The (0001) surface of Ti3P4 (R-3m) (slab: large) was studied in the study of adsorption in BEEF-vdW (on RPBE's structures), where its σ(E_ads) of CO from the BEEF-vdW ensemble equals 0.16 eV. The (0001) surface of In3Te2 (P-3m1) was studied in the study of adsorption in BEEF-vdW (on RPBE's structures), where its σ(E_ads) of CO from the BEEF-vdW ensemble equals 0.06 eV, its σ(E_ads) of COOH from the BEEF-vdW ensemble equals 0.18 eV and its BEEF-vdW ensemble standard deviation of E_ads(CO) − E_ads(COOH) equals 0.14 eV.